- low-density amorphous InGaZnO4 (4.75 g/cm³), O atom (of a hydroxyl; neighbours In at 2.18 Å (which has 5 O), In at 2.26 Å (5 O), In at 2.28 Å (5 O); H at 0.999 Å; 1.0 Å from the defect) at interstitial H (charge +1; as a hydroxyl; nearest metals In at 2.5 Å, In at 2.5 Å, Zn at 2.6 Å, In at 2.7 Å and In at 2.7 Å): r²SCAN with half a core hole (remark: such values missed their lab check; a learned potential made the glass) shift in the O K-edge absorption threshold with respect to the same atom without the defect 1.97 eV, ΔE_centroid (O K-edge XAS, relative to the same atom without the defect) 1.65 eV